Calculated properties

crystal  space group  case  method  remark  result
YCaSbS  R3m, rhombohedral  -  PET-OMAD-S (machine-learned potential)  -  bulk elastic modulus 56 GPa
Sb4O2S2TeSe  Cm, monoclinic  -  r²SCAN+D3(BJ)  -  frequency of the highest optical mode at Γ in the computed cell 593.4 1/cm; excess enthalpy over a mechanical mixture of C2/m Sb2OSSe and C2/m Sb2OSTe 2.728 meV per atom
Hf-Mn-Au compound HfMnAu4  C2/m, monoclinic  applied [010]–[100] shear of +3%  HSE  -  magnetic moment 0.77 μB per atom
NbAg3S2TeSe  Cm, monoclinic  -  GGA-PBEsol  -  V/N 27.5 Å3/atom
Co2AlSi2  P-3m1  -0.75% biaxial strain in the (10-10) plane  PBEsol+DMFT  -  largest persistent d-electron local moment in the paramagnet 0.063 μB; maximum instantaneous local moment of a d shell 1.281 μB; quasiparticle mass enhancement 1.182
rocksalt-derived NbMg2N3  C2/m, monoclinic  -  r²SCAN+D3(BJ)-ATM  -  frequency of the highest optical mode at Γ in the computed cell 711.1 1/cm
Pd-Zn-Al compound Pd4Zn3Al  I4/mmm, tetragonal  -  r²SCAN  -  formation enthalpy -0.67 eV/atom
lead cadmium telluride (Pb3CdTe4)  Pmmm, orthorhombic  (001) in-plane biaxial strain of +1%  r²SCAN  -  V/N 33.6 Å3/atom
manganese zinc cobalt selenide (MnZn2CoSe4)  P-42m, tetragonal  uniaxial [001] strain of +0.75%  GGA-PBEsol  doubtful: a reported test of magnetic order or of stability may not show what is said of it  magnetic moment 0.25 μB per atom
indium gallium aluminum phosphide (In3Ga2Al2P7)  R3m, rhombohedral  -  r²SCAN  -  lattice parameter a 3.995 Å; lattice constant c 68.73 Å; theoretical density 3.958 g/cm3; mean nearest-neighbour distance 2.401 Å
Mg-Ta-Zn compound MgTaZn2  Fm-3m, cubic  -  BEEF-vdW  without LO-TO splitting  highest Γ-point phonon frequency 250 1/cm
barium calcium zinc selenide (BaCaZnSe3)  Cmcm, orthorhombic  -  GGA-PBEsol  -  V/N 26.4 Å3/atom
Sr4P3N  Cm, monoclinic  -  r²SCAN+SOC  -  V/N 31.3 Å3/atom
Ba2SrCaO4  P2/m  +3.6% shear strain between [100] and [010]  GGA-PBEsol  -  energy relative to the unstrained structure 3.127 meV per atom; shear stress 1.562 GPa
zinc beryllium selenide (ZnBeSe2)  I-42d, tetragonal  -  r²SCAN+D3(BJ)-ATM  -  frequency of the highest optical mode at Γ in the computed cell 521.8 1/cm
strontium yttrium gold oxide (Sr2YAuO6)  Fm-3m, cubic  using the Ba2YAuO6 cell parameters  GGA-PBEsol  without LO-TO splitting  highest Γ-point phonon frequency 734 1/cm
Ti-W-Ru compound TiWRu6  P4/mmm, tetragonal  -  r²SCAN  -  DOS near EF (about ±0.2 eV) 1.111 states/eV per atom
Re-Ga compound Re5Ga  Cmmm, orthorhombic  -  LDA (VWN)  -  DOS near EF (about ±0.2 eV) 0.975 states/eV per atom
AlB3P2As2  P3m1  -1% biaxial strain in the (0001) plane  revTPSS  -  DOS near EF (about ±0.2 eV) 0.193 states/eV per atom
InGa2AlO6  P1  -  GGA-PBEsol  -  static dielectric constant κ 13.8
La-Co-Sn compound La2CoSn  R3m, rhombohedral  -  HSE  doubtful: the average over energy may be far from the value at the Fermi level itself, and can even change the other way  DOS near EF (about ±0.2 eV) 0.840 states/eV per atom
Ta-Mo compound TaMo5  P2/m, monoclinic  -  r²SCAN-L  -  DOS near EF (about ±0.2 eV) 0.512 states/eV per atom
Ta2YSi2C  P4/mmm, tetragonal  using the YMo2Si2C cell parameters  HSE  -  calculated bandgap 0.00 eV
Au2PdSn  R3m  on the lattice of Au2CuSn  HSE03  -  DOS near EF (about ±0.2 eV) 0.326 states/eV per atom; ⟨vF⟩ 9.886 10⁵ m/s
magnesium yttrium scandium nitride (MgY2ScN)  P4/mmm, tetragonal  -  HSE  without LO-TO splitting  highest Γ-point phonon frequency 404 1/cm
titanium indium tin carbide (Ti4InSnC2)  P-6m2, hexagonal  -  PET-MAD-S 1.6 (machine-learned potential)  -  elastic stiffness constant C44 91.06 GPa; Poisson's ratio (Hill) 0.205; longitudinal acoustic velocity (polycrystalline average) 6.228 km/s; shear sound speed (polycrystalline) 3.792 km/s; elastic Debye temperature θD 505.9 K
Ba2LaAuO6  Fm-3m  -  HISS  -  calculated bandgap 4.31 eV
ordered InP0.875As0.125  F-43m, cubic  -  AM05  doubtful: it includes the strain energy of another functional's geometry  formation enthalpy -0.21 eV/atom
Ti3Nb2Au  P4/mmm  -  PET-MAD-S 1.6 (machine-learned potential)  -  V/N 17.1 Å3/atom
phi-In2Ag  -  -  SevenNet-0 (machine-learned potential)  -  formation enthalpy -0.05 eV/atom
lithium yttrium bismuth telluride (Li2YBiTe4)  P2/m, monoclinic  -  GGA-PBEsol  -  static dielectric constant κ 39.1
Ta-Nb compound Ta2Nb5  I4/mmm, tetragonal  -  PET-OMAD-S (machine-learned potential)  -  elastic stiffness constant C44 17.09 GPa; Poisson's ratio (Hill) 0.433; longitudinal acoustic velocity (polycrystalline average) 4.065 km/s; shear sound speed (polycrystalline) 1.401 km/s; elastic Debye temperature θD 182.4 K